When InTeF7 (P-1) is calculated with r²SCAN+rVV10, the D_calc is 4.49 g cm⁻³, the ΔE vs. competing phases is 37 meV per atom and the crystal binding energy relative to isolated atoms is 3.75 eV atom⁻¹.

We ran r2SCAN meta-GGA on orthorhombic ScNaSe₂ (Pmmn, no. 59) and found that its D_calc is 4.08 g cm⁻³ and its crystal binding energy relative to isolated atoms is 4.34 eV atom⁻¹.

We ran r²SCAN+U on rhombohedral In₂P₂O₇ (R3̄, no. 148) and found that its D_calc is 3.28 g cm⁻³ and its ΔE vs. competing phases is 99 meV per atom.

We ran r²SCAN+U on spinel Ni2CoO4 (Fd-3m) and found that its D_calc is 5.81 g cm⁻³, its ΔE vs. competing phases is 13 meV per atom and its density of states at the Fermi energy is 0.31 per eV per atom.

We ran r²SCAN+rVV10 on cubic AuCa₂Sb (Fm3̄m, no. 225) and found that its D_calc is 6.42 g cm⁻³, its ΔE vs. competing phases is 27 meV per atom and its crystal binding energy relative to isolated atoms is 3.77 eV atom⁻¹.

When spinel CdY₂Se₄ is calculated with r2SCAN meta-GGA, the D_calc is 4.98 g cm⁻³, the ΔE vs. competing phases is 4 meV per atom and the crystal binding energy relative to isolated atoms is 4.56 eV atom⁻¹.

We ran r2SCAN meta-GGA on WPO4 (Amm2) and found that its D_calc is 7.02 g cm⁻³, its ΔE vs. competing phases is 221 meV per atom and its crystal binding energy relative to isolated atoms is 5.75 eV atom⁻¹.

We ran r2SCAN meta-GGA on tetragonal PbAl₂Ba₅ (I4/mcm, no. 140) (no spin) and found that its D_calc is 4.53 g cm⁻³, its crystal binding energy relative to isolated atoms is 2.88 eV atom⁻¹ and its density of states at the Fermi energy is 1.507 per eV per atom.

When K2MoCl4 (P4/mmm) is calculated with r²SCAN+rVV10, the D_calc is 2.67 g cm⁻³, the ΔE vs. competing phases is 53 meV per atom and the crystal binding energy relative to isolated atoms is 3.66 eV atom⁻¹.

When Ni2CoSn (Cmcm) is calculated with DFT (PBEsol), the D_calc is 9.87 g cm⁻³ and the density of states at the Fermi energy is 0.97 per eV per atom.

When PuNi3-type Ir₃Y is calculated with DFT (PBE), the D_calc is 15.49 g cm⁻³, the ΔE vs. competing phases is 20 meV per atom, the crystal binding energy relative to isolated atoms is 7.13 eV atom⁻¹ and the density of states at the Fermi energy is 1.05 per eV per atom.

We ran r²SCAN+rVV10 on orthorhombic SrBa₂LiN (Cmcm, no. 63) and found that its D_calc is 3.33 g cm⁻³ and its crystal binding energy relative to isolated atoms is 2.96 eV atom⁻¹.

We ran DFT (PBE) on Rb4Li2La3H11 (I4mm) and found that its D_calc is 3.12 g cm⁻³, its ΔE vs. competing phases is 43 meV per atom, its crystal binding energy relative to isolated atoms is 2.58 eV atom⁻¹ and its density of states at the Fermi energy is 0.15 per eV per atom.

We ran DFT (PBE) on Mg4Cr3O13 (I-42m) and found that its D_calc is 2.35 g cm⁻³, its ΔE vs. competing phases is 87 meV per atom and its crystal binding energy relative to isolated atoms is 5.07 eV atom⁻¹.

We ran DFT (PBE) on rhombohedral ScLaBr₃Cl₃ (R3, no. 146) and found that its D_calc is 2.85 g cm⁻³, its ΔE vs. competing phases is 25 meV per atom and its crystal binding energy relative to isolated atoms is 4.18 eV atom⁻¹.

When Fe2MnO4 (Fd-3m) is measured, the density is 5 g/cm³ (spinel, 293 K). We ran DFT (PBE) on jacobsite (Fe₂MnO₄) and found that its D_calc is 5.08 g cm⁻³, its ΔE vs. competing phases is 43 meV per atom, its crystal binding energy relative to isolated atoms is 5.08 eV atom⁻¹ and its density of states at the Fermi energy is 0.23 per eV per atom.

We ran r2SCAN meta-GGA on TiCrSn (I4mm) and found that its D_calc is 6.82 g cm⁻³, its ΔE vs. competing phases is 206 meV per atom, its crystal binding energy relative to isolated atoms is 3.85 eV atom⁻¹ and its density of states at the Fermi energy is 1.09 per eV per atom.

We ran r2SCAN meta-GGA on monoclinic IrOsYbB₂ (C2/c, no. 15) and found that its D_calc is 13.18 g cm⁻³, its crystal binding energy relative to isolated atoms is 6.57 eV atom⁻¹ and its density of states at the Fermi energy is 1.01 per eV per atom.

We ran DFT (PBE) on NaGd2F7 (Immm) and found that its D_calc is 5.83 g cm⁻³, its ΔE vs. competing phases is 63 meV per atom and its crystal binding energy relative to isolated atoms is 5.39 eV atom⁻¹.

We ran r²SCAN+U on LiCoSO3F3 (P-1) and found that its D_calc is 2.66 g cm⁻³ and its ΔE vs. competing phases is 67 meV per atom.

When hexagonal Sn₆Fe₆Zr (P6/mmm, no. 191) is calculated with DFT (PBE), the D_calc is 8.49 g cm⁻³, the crystal binding energy relative to isolated atoms is 4.28 eV atom⁻¹ and the density of states at the Fermi energy is 0.39 per eV per atom.

Measurements on NaSe (Li2O2 type, P63/mmc) find a density of 3.35 g/cm³. We ran r2SCAN meta-GGA on orthorhombic NaSe (Amm2, no. 38) and found that its D_calc is 3.25 g cm⁻³, its ΔE vs. competing phases is 20 meV per atom and its crystal binding energy relative to isolated atoms is 2.78 eV atom⁻¹.

When tetragonal Zn₂MgP₂ (P4₂/nmc, no. 137) is calculated with r2SCAN meta-GGA, the D_calc is 3.75 g cm⁻³, the ΔE vs. competing phases is 50 meV per atom and the crystal binding energy relative to isolated atoms is 2.72 eV atom⁻¹.

We ran r2SCAN meta-GGA on rhombohedral VZnTlO₄ (R3, no. 146) and found that its D_calc is 5.16 g cm⁻³, its ΔE vs. competing phases is 13 meV per atom and its crystal binding energy relative to isolated atoms is 4.79 eV atom⁻¹.